Q: What does GGA-PBEsol give for the (001) surface of BaMgAg (Pnma, orthorhombic) (17.9 Å thick)?
A: The calculated E_gap is 0.0 eV.

Task: estimate the HSE result for the (100) surface of Pd4Au3Al (I4/mmm, tetragonal) (8.2 Å thick).
Answer: calculated E_gap 0.0 eV

Task: estimate the ωB97X result for Li4YLu3Pt4Ge4 (P-43m, cubic).
Answer: calculated E_gap 4.5 eV

Task: estimate the HSE result for lithium niobate-type MgTiO3.
Answer: calculated E_gap 5.1 eV
When MgTiO3 (R-3) is measured, the band gap is 3.7 eV (298 K).

Task: estimate the r²SCAN result for Ba2UMnS4O2 (I4/mmm, tetragonal).
Answer: calculated E_gap 0.6 eV

Q: What does HSE give for the (100) surface of Fe2Pd3Ni (C2/m) (3.9 Å film)?
A: The calculated E_gap is 0.0 eV.

Task: estimate the AM05 result for the (111) surface of Pd2P (Fm-3m, cubic) (13.0 Å thick).
Answer: calculated E_gap 0.0 eV

Q: What does HSE give for ZrNi2Si2 (I4/mmm, tetragonal)?
A: The calculated E_gap is 0.0 eV.

Q: What does HSE give for the (10-10) surface of TaNiGa (P-62m, hexagonal) (21.7 Å thick)?
A: The calculated E_gap is 0.0 eV.

Task: estimate the HSE result for a thin film exposing the (101) face of CaCu4Zn4 (~11 Å thick, indexed on the ordered crystal's axes, outermost Cu replaced by Li).
Answer: calculated E_gap 0.0 eV

Q: What does LDA give for the (010) surface of BeZnS2 (Pmc2_1, orthorhombic) (18.8 Å thick)?
A: The calculated E_gap is 2.9 eV.

Q: What does HSE give for SnPb4Si (Cm, monoclinic)?
A: The calculated E_gap is 0.0 eV.

Q: What does GGA-PBEsol give for the (101) surface of Ti3Ni2 (P4/mmm, tetragonal) (8.7 Å thick)?
A: The calculated E_gap is 0.0 eV.

Q: What does r²SCAN give for the (001) surface of Cs2TlVSe4 (I-42m, tetragonal) (11.5 Å thick)?
A: The calculated E_gap is 0.9 eV.

Q: What does r²SCAN give for LaY5As3P3 (Cm, monoclinic)?
A: The calculated E_gap is 0.0 eV.

Task: estimate the HSE result for YNbN2O (Pmc2_1, orthorhombic).
Answer: calculated E_gap 3.3 eV

Task: estimate the HSE06+D3(BJ) result for a sheet of MoReS3Te (Pmn21) (2 layers).
Answer: calculated E_gap 0.0 eV

Q: What does mTASK give for the (110) surface of Mg3Sc4Cu (P4/mmm, tetragonal) (11.5 Å thick)?
A: The calculated E_gap is 0.0 eV.

Task: estimate the GGA-PBEsol result for the (101) surface of Ti4WGe3 (I4/mcm, tetragonal) (9.0 Å thick).
Answer: calculated E_gap 0.0 eV

Q: What does HISS give for Ti13Ni2 (P-1, triclinic)?
A: The calculated E_gap is 0.0 eV.

Q: What does HSE give for the (110) surface of Hf5Mn4Ru (P4/mmm, tetragonal) (8.9 Å thick)?
A: The calculated E_gap is 0.0 eV.

Q: What does HSE give for the (110) surface of FePt2Zn (P4/mmm, tetragonal) (3.9 Å thick)?
A: The calculated E_gap is 0.0 eV.

Q: What does HSE12s give for the (100) surface of IrGeSe (P2_1, monoclinic) (11.2 Å thick)?
A: The calculated E_gap is 0.2 eV.

Task: estimate the HSE result for a (10-10) film of Ti4Ir3 (about 13 Å thick).
Answer: calculated E_gap 0.0 eV